Calculated properties

ScVO4 (scandium orthovanadate) in Cmcm, no. 63 | r2SCAN meta-GGA | total magnetic moment per atom 0.00 μB/atom
H3Li2NTe in P3m1, no. 156 | G0W0@r²SCAN (with r²SCAN's spin-orbit coupling added) | calculated lowest direct G₀W₀ quasiparticle gap including SOC 4.28 eV | calculated energy of the minimum direct gap above Eg in G₀W₀ with SO coupling 0.00 eV
Mg10Ga2O13 in P-1, no spin | r2SCAN meta-GGA | theoretical density 4.11 g cm⁻³ | E_coh 5.16 eV per atom
(100) NiRuSb6 surface in Pn-3, no. 201, non-spin-polarized | r2SCAN meta-GGA | surface energy per unit area 0.81 J/m²
Al2BMn in Pmmn, no. 59 | r2SCAN meta-GGA | bulk modulus B0 107 GPa
CoIn2 in Fddd | r2SCAN meta-GGA | ΔEf 0.04 eV per atom
B2Br4CdDy3FH8O2 in P3, no. 143 | r²SCAN+rVV10, without spin-orbit coupling, over all directions | effective mass of electrons 1.26 m₀
CoFe3Y2 in R-3m, no. 166 | r2SCAN meta-GGA | theoretical density 6.81 g cm⁻³ | decomposition energy (negative if stable) 41 meV atom⁻¹ | E_coh 4.54 eV per atom | density of states at the Fermi energy 0.29 per eV per atom